Computed values

Q: What does DFT (r2SCAN) give for O on As's site at the Ga core of the Lomer edge dislocation in GaAs (F-43m) (Burgers vector 1/2⟨110⟩, line along ⟨110⟩, glide plane (001), core structure: 5/7 ring, one defect per 16.0 Å of line) (remark: the crystal between the cell's cores is strongly sheared)?
A: The nearest-neighbor distance of O at the dislocation core, charge state +1 is 1.92 Å, the Löwdin charge on O at the dislocation core in charge state +1 is -0.67 e, the core-centre distance of the minimum-energy site, charge +1 is 3.7 Å and the percentage excess in Voronoi volume, in the pristine core, at its preferred site in charge state +1 is -6.0 %.